{"compound": "metathesis reaction InH(CH3)2 + AlH3 → InH2(CH3) + AlH2(CH3) in the gas phase", "method": "PBE0-D3(BJ)//ωB97X-D3(BJ)", "remark": "not checked against measurements", "reaction enthalpy at 298 K [kJ/mol]": -25.5}
{"compound": "La,F-codoped polar orthorhombic Hf0.5Zr0.5O2 (Pca2₁) with La on 3.12% of cation sites and F on 1.56% of anion sites", "system": "zero stress, single Zr16Hf15LaO63F SQS cell, homogeneous polarization switching with polar and spacer layers interchanged", "method": "DFT (PBEsol)", "remark": "the same calculation in r2SCAN+rVV10 missed its lab check; another path to the same state is lower; real films switch at far lower fields", "intrinsic coercive field from the path's steepest slope (forward) [MV/cm]": 15.0, "intrinsic coercive field from the path's steepest slope (backward) [MV/cm]": 12.7}
{"compound": "the aqueous equilibrium [Mn(H3SiO4)(H2O)5]⁺ ⇌ [Mn(H3SiO4)(OH)(H2O)4] + H⁺", "system": "ligand, in any protonation state: silicate", "method": "ωB97M-V/C-PCM//B3LYP-D4 with no outer waters and a literature proton hydration energy", "remark": "the same calculation in ωB97M-V/SMD missed its lab check", "pKa at 25 °C": 10.5}
{"compound": "Pb2ZrTiO6", "space_group": "R3m", "system": "Re atom occupying a Zr lattice site (Re_Zr)", "method": "r2SCAN meta-GGA", "distance from the Re atom to its nearest neighbour, O (charge 0) [Å]": 2.00, "displacement of the Re atom from the lattice site (charge 0) [Å]": 0.15, "distance from the Re atom to its nearest neighbour, O (charge -1) [Å]": 2.00, "displacement of the Re atom from the lattice site (charge -1) [Å]": 0.13, "distance from the Re atom to its nearest neighbour, O (charge -2) [Å]": 2.05, "displacement of the Re atom from the lattice site (charge -2) [Å]": 0.09}
{"compound": "low quartz (SiO2)", "system": "P–Sn defect pair (P_Si–Sn_Si), spin state with total moment 1 μB for defect charge 0 and 0 μB for defect charge -1, metastable form of the defect at charge 0", "method": "HSE06 + one-dimensional multiphonon theory", "remark": "one vibration describes it poorly; such values missed their lab check badly, and real capture can be far faster", "direct multiphonon capture cross-section at 300 K (electron capture at charge 0) [cm²]": 1e-16, "direct multiphonon capture cross-section at 150 K (electron capture at charge 0) [cm²]": 9.4e-17, "direct multiphonon capture cross-section at 450 K (electron capture at charge 0) [cm²]": 1.3e-16, "direct multiphonon capture coefficient at 300 K (electron capture at charge 0) [cm³/s]": 1.7e-09, "activation energy of the capture cross-section near 300 K (electron capture at charge 0) [eV]": 0.01}
{"compound": "bare NiAl(110)", "system": "ordered monolayer of the amine C18H39N (R-NH2 → RNH2*, R = octadecyl), 4.33 molecules per nm², 1 per cell", "method": "BEEF-vdW on rev-vdW-DF2 geometries", "remark": "not checked against measurements", "reaction energy per molecule (from the uncoated surface and the gas, negative if favourable) [eV]": -1.69, "work function of the uncoated surface [eV]": 4.93}
{"compound": "gaseous CoCp(py)⁺", "system": "quartet, cation of: (cyclopentadienyl)(pyridine)cobalt", "method": "ωB97M-V//ωB97X-D3(BJ)", "remark": "the doublet is spin-contaminated, so the true gap may differ much", "electronic energy of the doublet relative to the quartet [eV]": 0.51}
{"compound": "parallel bilayer of boron phosphide midway between Ab Bc and Ab Ca stacking", "system": "bottom-up stacking notation, uppercase anions", "method": "HSE06-D3(BJ) on r2SCAN+rVV10 geometries", "remark": "not checked against measurements; sensitive to the layer spacing, which this method didn't relax", "energy relative to Ab Bc stacking [meV per unit cell]": 11.96}
{"compound": "amorphous In-Ga oxide (In:Ga = 1:1)", "system": "O atom (neighbours Ga at 1.92 Å (which has 5 O), In at 2.11 Å (5 O), In at 2.23 Å (6 O), In at 2.40 Å (4 O); 2.73 Å from the defect) at an O vacancy (charge 0; the missing O was bonded to 2 In and 1 Ga; nearest metals Ga at 1.6 Å, In at 2.0 Å, In at 2.3 Å, In at 3.6 Å and In at 3.7 Å)", "method": "r2SCAN meta-GGA", "remark": "not checked against measurements; a learned potential made the glass; with the core hole its sign may differ", "initial-state O 1s binding-energy shift (relative to its element's mean in the defect-free film) [eV]": 0.80, "initial-state O 1s binding-energy shift (relative to the same atom without the defect) [eV]": 0.23}
{"compound": "B3 AlAs", "system": "Si–Te defect pair (Si_Al–Te_As), charge 0, atom: Al with 3 As at 2.44 to 2.45 Å and 1 Te at 2.64 Å, 2.6 Å from the defect", "method": "PBEsol ΔSCF on r2SCAN geometries", "remark": "such values missed their lab check, which had only other elements; one k-point can split like atoms by about 0.3 eV", "core-level Al 2p binding-energy shift (relative to the perfect crystal) [eV]": 0.12}
{"compound": "reaction HfH(cyclo[CCHCHCHCH])(NH)Cl* → HfH(cyclo[CCHCHCHCH])Cl* + NH* on Hf/N-terminated HfN(100)", "method": "harmonic transition-state theory on r2SCAN+rVV10//rev-vdW-DF2", "remark": "the same calculation in rev-vdW-DF2 missed its lab check on barriers", "log10 of the forward rate constant in s⁻¹ (200 °C)": -5.3, "log10 of the forward rate constant in s⁻¹ (300 °C)": -2.1, "log10 of the forward rate constant in s⁻¹ (400 °C)": 0.2, "log10 of the backward rate constant in s⁻¹ (300 °C, per site at unit coverages)": 9.5}
{"compound": "unsaturated bond on a Si atom bonded to three other Si atoms, close to the interface of Al2O3 on Si(001)", "system": "0.5 Å into the Si from interface 2, the lower (001) face of Si against Al2O3, total charge 0, reaction: Si• + H2 → Si-H + H", "method": "HISS", "remark": "one path at one site in one model; the same calculation in HSE06 missed its lab check", "reaction energy from separated reactants to separated products [eV]": 0.99}
{"compound": "hydroxylated monoclinic HfO2(001), with 7.6 bridging OH per nm²", "system": "band of the bend of OH bonded to two Hf and Mo (mixed with the bend of OH bonded to two Hf; the higher in wavenumber of 2 such; one mode per cell) at the reacting site after the step O-H* + MoO2Cl2 → O-MoO2Cl* + HCl, 1.1 nm² cell", "method": "DFT (PBEsol)", "remark": "such values missed their lab check in r2SCAN+rVV10; the product may have lower forms", "harmonic wavenumber [cm-1]": 768}
{"compound": "amorphous indium gallium zinc oxide with an atomic ratio of In:Ga:Zn = 5:1:3", "system": "Zn atom (bonded to 4 O; to 5 O without the defect; 2.25 Å from the defect) at an O vacancy holding two H (charge +2; as one H on metal and a hydroxyl; the missing O was bonded to 2 In and 2 Zn; nearest metals In at 1.9 Å, Zn at 2.1 Å, Zn at 2.2 Å, In at 2.6 Å and Zn at 3.7 Å)", "method": "r2SCAN meta-GGA", "remark": "not checked against measurements; a learned potential made the glass; without the cell's charged background, about 0.2 eV higher per unit of positive charge; with the core hole its sign may differ", "initial-state Zn 1s binding-energy shift (relative to its element's mean in the defect-free film) [eV]": 0.25, "initial-state Zn 1s binding-energy shift (relative to the same atom without the defect) [eV]": 0.37}
{"compound": "MoSi2", "space_group": "I4/mmm", "system": "Bi atom occupying a Mo lattice site (Bi_Mo)", "method": "RPBE on r2SCAN geometries", "remark": "not checked against measurements; may not be converged with the cell's size", "solution energy (against bulk Bi and bulk Mo) [eV]": 7.67}
{"compound": "decomposition of surface-bound CH3CH(CH3)OH to surface-bound CH3C(CH3)OH and H on Mo(110) with 1.7 coadsorbed C6H6 per nm²", "system": "periodic surface cell of 1.75 square nanometres", "method": "optB88-vdW//rev-vdW-DF2", "remark": "the same calculation in rev-vdW-DF2 missed its lab check on clean surfaces' barriers; the clean surface's cell may differ in width", "energy of the transition state less that on the clean surface, both relative to the gas [eV]": 0.20}
{"compound": "interstitial B at the Σ5 (310)[001] symmetric tilt grain boundary in θ-CuAl2", "system": "1.1 at/nm² of solute", "method": "LAK + Landauer transport", "remark": "the same calculation in r2SCAN missed its lab check on pure metals' clean boundaries; may include another fault beside the boundary; may not be converged", "specific resistance added to the clean boundary's [fΩ m²]": 0.117, "specific resistance [fΩ m²]": 0.641, "mean electron reflection probability [%]": 36.8, "Landauer conductance per area [×10¹⁵ S/m²]": 0.5747}
{"compound": "Ni(CH2CHCH2)2(ad) → Ni(CH2CHCH2)(CH2CCH2)(ad) + H(ad) on Ni-terminated δ-Ni2Si(100) (axis lengths b < a < c) with Ni precoverage 22.9 nm⁻²", "system": "periodic surface cell of 1.05 square nanometres", "method": "RPBE//rev-vdW-DF2", "remark": "the program warned about an electronic state; the clean surface was searched harder than the layer; only an estimate, as no saddle converged; it binds differently on the clean surface", "energy of the transition state less that on the clean surface, both relative to the gas [eV]": -0.48}
{"compound": "bare Ta(110)", "system": "reaction NMe2* → MeN=CH2* + H* (ligand's decomposition on a metal; following HNMe2 → NMe2* + H), 1.23 nm² cell", "method": "rev-vdW-DF2//r2SCAN+rVV10", "remark": "its electronic state is in doubt; the saddle may be that of another motion; the starting surface has a lower form", "activation barrier (largest rise from a minimum to a saddle) [eV]": 0.08}
{"compound": "reaction Al(C2H5)(acac)* → Al(C2H5)* + acac* on Al/Cu-terminated η2-CuAl(001) (axes b < c < a)", "system": "acac: acetylacetonate", "method": "harmonic transition-state theory on r2SCAN+rVV10//rev-vdW-DF2", "remark": "the same calculation in rev-vdW-DF2 missed its lab check on barriers", "log10 of the forward rate constant in s⁻¹ (200 °C)": -5.7, "log10 of the forward rate constant in s⁻¹ (300 °C)": -2.0, "log10 of the forward rate constant in s⁻¹ (400 °C)": 0.6, "log10 of the backward rate constant in s⁻¹ (300 °C, per site at unit coverages)": 8.0}
{"compound": "cubic Y2O3", "space_group": "Ia-3", "system": "Ca–Si defect pair (Ca_Y–Si_Y), charge -1, spin 1/2, on the Y site with 6 O at a mean 2.28 Å and the Y site with 6 O at a mean 2.28 Å, about C1 symmetry, nucleus: Ca with 6 O at 2.27 to 2.71 Å, part of the defect, 6.62 Å from the atom with the most spin", "method": "DD-PBE0 on HSE06 geometries", "remark": "this charge is never the stable one; the isotropic part lacks core polarization", "isotropic ⁴³Ca hyperfine coupling a [MHz]": -0.34, "axial ⁴³Ca hyperfine coupling b (A∥ = a + 2b) [MHz]": -0.02}
{"compound": "InMe3 adsorbed on GaN(0001), with three Cl for every four top Ga atoms", "system": "molecular adsorption, coverage 0.95 nm⁻²", "method": "r2SCAN+rVV10", "remark": "partly dissociated, with a bond stretched by over 18%; the slab has an unscreened polarization field; a bond of the surface opens", "net Bader charge on the adsorbate [e]": 0.36, "vacuum level shift on adsorption [eV]": -1.10}
{"compound": "gas-phase dissociation Ge(OH)(iPr-amd)⁻ (rearranged) → Ge(iPr-amd) + OH⁻", "system": "iPr-amd: N,N'-diisopropylacetamidinato", "method": "ωB97M-V//ωB97X-D3(BJ)", "remark": "not checked against measurements; the ion is at best metastable; a dipole-bound anion wouldn't show in this basis", "dissociation energy at 0 K [eV]": 2.41}
{"compound": "Ti diffusion along the Σ11 (332)[1-10] symmetric tilt grain boundary in fcc Al", "method": "r2SCAN meta-GGA", "remark": "this method missed its lab check; may depend on the cell's width", "migration barrier of the Ti interstitial or interstitialcy (along [1-10]) [eV]": 1.18}
{"compound": "amorphous indium gallium zinc oxide with an atomic ratio of In:Ga:Zn = 3:2:1", "system": "O atom (neighbours Ga at 1.86 Å (which has 5 O), Zn at 2.05 Å (4 O), In at 2.14 Å (5 O), In at 2.30 Å (6 O); 2.92 Å from the defect) at an O vacancy holding two H (charge 0; as two H on metals; the missing O was bonded to 2 In and 2 Ga; nearest metals Ga at 1.6 Å, Ga at 1.9 Å, In at 2.9 Å, In at 3.4 Å and In at 3.5 Å)", "method": "HSE06 on r2SCAN geometries", "remark": "such values missed their lab check; a learned potential made the glass; includes a lasting rearrangement of the glass; the sign means little, as η is near 1", "quadrupole coupling C_Q of ¹⁷O [MHz]": 1.81, "field-gradient asymmetry η": 0.98}
{"compound": "aqueous equilibrium [Ge(C3H2O4)(OH)3(H2O)]⁻ + C3H4O4 ⇌ [Ge(C3H2O4)2(OH)(H2O)]⁻ + 2 H2O", "system": "ligand, in any protonation state: malonate", "method": "r2SCAN-D4/SMD//B3LYP-D4 with 12 explicit outer waters", "remark": "not checked against measurements, and ωB97M-V/SMD's mean absolute error on binding constants is 2.5 log units", "log10 of the equilibrium constant at 25 °C": 4.8}
{"compound": "Al on Si's site with added H near the interface of nitrided SiO2 on the polar faces of 4H-SiC", "system": "5.8 Å into the 4H-SiC from interface 1, the Si face, (0001), of 4H-SiC against nitrided SiO2", "method": "TASK", "remark": "one site in one model; one charge is only metastable; the same calculation in HSE06 missed its lab check", "transition level above valence band of 4H-SiC (+1/0) [eV]": -0.24, "transition level above valence band of 4H-SiC (0/-1) [eV]": 3.26}
{"compound": "metathesis reaction NbH3Cl2 + BH3 → NbH4Cl + BH2Cl in the gas phase", "method": "ωB97X-D3(BJ)", "Nb-Cl distance (reacting bond in the first reactant) [Å]": 2.26, "Nb-Cl Mayer bond order (reacting bond in the first reactant)": 1.11, "Hirshfeld charge on the Nb in the first reactant [e]": 0.62, "B-H distance (reacting bond in the second reactant) [Å]": 1.20, "B-H Mayer bond order (reacting bond in the second reactant)": 0.98, "Hirshfeld charge on the B in the second reactant [e]": 0.18}
{"compound": "Zn-Ti co-doped h-BN-like AlN (16.7% Zn, 16.7% Ti of cation sites), constrained to be planar", "system": "lattice-matched in plane to wurtzite (0001), biaxially strained by +1%, one SQS supercell (Al32Zn8Ti8N48)", "method": "r2SCAN meta-GGA", "remark": "not checked against measurements", "energy relative to the wurtzite film [meV per formula unit]": 268.8}
{"compound": "an O vacancy with added 2 H near the interface of HfO2/SiO2 on Si0.75Ge0.25(001) strained to Si", "system": "1.3 Å into the amorphous SiO2 from interface 1, the upper (001) face of Si0.75Ge0.25 against SiO2", "method": "HISS", "remark": "one site in one model; not checked against measurements", "passivation reaction energy (negative if exothermic) exchanging atoms with H2 molecules (Fermi level at mid-gap of Si0.75Ge0.25) [eV]": -1.85}
{"compound": "monoclinic (P21/c) HfO2 with Y on 6.25% of the cation sites and compensating vacancies on 1.56% of the O sites", "system": "clamped to the polar phase's (001) plane at 0% biaxial strain, in its own lowest orientation, one quasi-random Hf30Y2O63 cell", "method": "DFT-LDA", "remark": "not checked against measurements", "energy relative to the polar Pca21 film [meV per formula unit]": -32.5}
{"compound": "HfZrO4", "space_group": "Pc", "system": "Al on Zr's site next to Y on Zr's site, an ordered alloy, in its lowest form at each charge", "method": "HSE06 hybrid DFT", "remark": "not checked against measurements", "change in formation energy at a hydrostatic volume change of -1.5% (charge 0) [meV]": 121, "change in formation energy at a hydrostatic volume change of +1.5% (charge 0) [meV]": -131, "change in formation energy at -2% biaxial strain in the (001) plane (charge 0) [meV]": 88, "change in formation energy at +2% biaxial strain in the (001) plane (charge 0) [meV]": -186, "change in formation energy at -1% strain under uniaxial stress along [100] (charge 0) [meV]": 9, "change in formation energy at +1% strain under uniaxial stress along [100] (charge 0) [meV]": -19}